{"formula": "interstitial H in amorphous In-Ge oxide (In:Ge = 5:1)", "case": "mean over samples", "xc": "DD-PBE0", "remark": "a learned potential made the glass; not checked against measurements", "conduction band minimum minus the (+1/-1) transition level from the lowest formation energy over sites in each charge state (only the hydride included for -1) [eV]": -0.89}
{"formula": "corundum (alumina)", "case": "pair made of a nitrogen atom occupying an oxygen lattice site and copper in an interstitial position (N_O–Cuᵢ), charge +1, spin 1/2, about C1 symmetry, nucleus: O with 4 Al at 1.91 to 2.08 Å and 1 Cu at 1.96 Å, 1.96 Å from the atom with the most spin", "xc": "HSE06", "¹⁷O HFC principal value A_ii (lowest in magnitude) [MHz]": -20.0, "¹⁷O A-tensor eigenvalue of intermediate magnitude [MHz]": -20.0, "¹⁷O A-tensor eigenvalue of largest magnitude [MHz]": -52.0, "A_iso^core(¹⁷O) [MHz]": 7.88}
{"formula": "β-ZrF₄(100) with one added ZrF₄ unit", "case": "reaction Zr* + 4 F* + 4 HCOOH(g) → Zr(HCOO)4(g) + 4 HF(g) at the added Zr atom (originally bonded to 6 F), surface area of 1.54 nm² per cell", "xc": "r²SCAN+rVV10", "remark": "this method missed its lab check on which materials etch", "overall reaction energy per atom removed [eV]": 2.77}
{"formula": "the transition state for diffusion of F into the Al-terminated γ-TiAl(110) surface", "case": "indices of the four-atom cell, the most weakly bound atom of an adsorbed layer of 4.4 F atoms/nm² (3 per cell), with the others left on the surface, between its most stable site on the surface and that up to 2.15 Å deep", "xc": "rev-vdW-DF2", "remark": "the saddle leads to a state with another adatom moved", "magnitude of the largest host-atom displacement from all F in the simulation cell [Å]": 0.66, "E_strain of the host lattice (whole cell, due to all F atoms) [eV]": 1.69}
{"formula": "solid Co(C9H18N)4 (C9H18N has SMILES CC(C)(C)C(=[N-])C(C)(C)C)", "case": "molecular crystal in the P1̄ structure, primitive cell of 2 formula units", "xc": "rev-vdW-DF2", "dens. [g/cc]": 1.094}
{"formula": "zinc oxide (ZnO)", "case": "rhodium atom occupying a zinc lattice site (Rh_Zn), charge +2, spin 1/2, about Cs symmetry, nucleus: Zn with 4 O at 1.94 to 2.00 Å, 3.4 Å from the atom with the most spin, mean of 2 alike", "xc": "DD-PBE0 on HSE06 geometries", "⁶⁷Zn quadrupolar coupling constant C_Q [MHz]": 18.0, "net spin within the atom's Voronoi cell [electrons]": 0.010}
{"formula": "wurtzite ZnO with Zr on 2.08% of the cation sites and compensating vacancies on 2.08% of the cation sites", "case": "stress-free, one quasi-random Zn46ZrO48 cell, single domain", "xc": "LDA", "remark": "the same calculation in r2SCAN+rVV10 missed its lab check", "piezoelectric tensor component d33 [pm/V]": 13.4, "piezoelectric tensor component d31 [pm/V]": -6.4, "piezoelectric tensor component d15 [pm/V]": -13.2, "effective piezoelectric coefficient d33,f of a clamped film along c [pm/V]": 6.61}
{"formula": "wurtzite AlN", "sg": "P63mc", "case": "Sb on N's site, net spin 2 μB at charge +2 and 1 μB at charge +1", "xc": "DD-r²SCAN", "remark": "the spin is unsure; from an extrapolated curve; such barriers missed their lab check, and real ones can be far lower", "classical hole-capture energy barrier from the crossing of the configuration-coordinate curves, initial charge +1 [eV]": 0.58}
{"formula": "C dangling bond (three Si back bonds) near the interface of SiO₂ with the polar faces of 4H-SiC", "case": "0.8 Å into the 4H-SiC from interface 2, the C face, (000-1), of 4H-SiC against SiO2, total charge +1, reaction: among the atoms of C-H + H in a bond of the channel, a step that breaks C-H and Si-H and forms C-H and C-Si", "xc": "r2SCAN", "remark": "one path at one site in one model; the products have a lower arrangement; the same calculation in HSE06 missed its lab check", "energy difference between final and initial states, E_f − E_i [eV]": 0.06}
{"formula": "ordered Hf₀.₅Zr₀.₅O₂", "sg": "Pc", "case": "pair made of an aluminum atom occupying a hafnium lattice site and hydrogen in an interstitial position (Al_Hf–Hᵢ), polar orthorhombic phase, Hf and Zr in alternate (001) planes, charge -1, spin 1/2, about C1 symmetry, nucleus: Zr with 7 O at 2.07 to 2.25 Å, 3.54 Å from the atom with the most spin", "xc": "r²SCAN on HSE06 geometries", "remark": "this charge is never the stable one", "net spin within the atom's Voronoi cell [electrons]": 0.032}
{"formula": "freestanding (201)-oriented antipolar Pbca ZrO₂ thin film with a thickness of 12 cation layers", "case": "indices based on a 10.1 × 5.3 × 5.1 Å unit cell, bare surfaces", "xc": "PBEsol on r²SCAN+rVV10 geometries", "remark": "not checked against measurements", "surface energy σ (mean of both faces) [J/m^2]": 1.4, "E − E(bulk monoclinic P21/c) [meV per cation]": 323.4, "relative energy of the parent bulk polymorph, referenced to bulk monoclinic P21/c [meV per cation]": 41.0, "absolute vacuum-level difference between the two surfaces [eV]": 0.00}
{"formula": "decomposition of surface-bound HCOOH to surface-bound HCOO and H on Ir(111) with 2.9 coadsorbed CH₂CHCH₂ per nm²", "case": "in-plane cell area 1.03 nm²", "xc": "r²SCAN+rVV10//rev-vdW-DF2", "remark": "the same calculation in rev-vdW-DF2 missed its lab check on clean surfaces' barriers", "barrier height from the adsorbed reactant to the transition state [eV]": 0.13, "E_a of the reverse step, with the products adsorbed apart as the reference [eV]": 1.09, "TS energy shift, covered minus clean surface, gas-referenced [eV]": -0.18}